Calculated properties

CdIn4SSb4 in R3m, (11-20)-oriented surface, 6.8 Å thick film; r²SCAN; ionization potential (IP): 4.96 eV
Ag3NaRa2S8Si2 in P2; GGA-PBEsol; strong-absorption edge at α = 10 × 10⁴ cm⁻¹: 2.880 eV; reflectance at 589 nm: 22.45 %; real refractive index (589 nm): 2.801; optical extinction coefficient at a wavelength of 589 nm: 0.012; real refractive index (193 nm): 2.235; optical extinction coefficient at a wavelength of 193 nm: 1.672
LaO8RbW2 in C2/m, Cl on the O site (site 4 of 5), 1/16 substitution; DD-RSH-CAM; calculated HOMO-LUMO energy gap ΔE_HL: 3.786 eV; total magnetization of the cell: 1 μ_B
InGa7N7As in Pm, neutral N vacancy (site 6 of 7), 32-atom cell, from the pure elements; HSE06 (remark: doubtful: it includes the strain energy of another functional's geometry); E_form: -0.05 eV
Ag2BaSn3 in P6/mmm, neutral Ag vacancy defect, cell size N_atoms = 36; r²SCAN; near-Fermi-level density of states (DOS, window half-width ≈ 0.4 eV): 0.375 states/eV per atom
BiGa2Ge in I-42d, neutral interstitial Ar atom, vs. pure elements, 32 atoms/cell; GGA-PBEsol; E_form: 1.75 eV
AuCu4Sc5 in P4/mmm, (101)-oriented surface, 12.7 Å thick film; HSE06 (remark: doubtful: it includes the strain energy of another functional's geometry); specific surface energy: 1.52 J m-2
FeGaV2 in Ama2, neutral vanadium on the Ga site, cell size N_atoms = 32; r²SCAN; near-Fermi-level density of states (DOS, window half-width ≈ 0.4 eV): 0.733 states/eV per atom
Bi2O6Zn in P-31m, neutral O vacancy defect, cell size N_atoms = 27; GW (G0W0@HSE06); calculated maximum gap around the Fermi energy: 1.582 eV; calculated HOMO-LUMO energy gap ΔE_HL: 1.582 eV [observed: undoped Bi2O6Zn (P42/mnm): optical gap = 1.53 eV (diffuse reflectance)]
Pt2Si in P31m, Mg substituting for Si (site 1 of 2), 1 in 9; r²SCAN; substitution energy: 0.85 eV
O3Sn2 in C2/m, two-dimensional (2D) nanosheet, 1L; r2SCAN+D3(BJ); ionization potential (IP): 5.62 eV
HNbPo2 in R3m, two-dimensional (2D) nanosheet, 1L; r2SCAN+D3(BJ); cleavage energy: 0.46 J m-2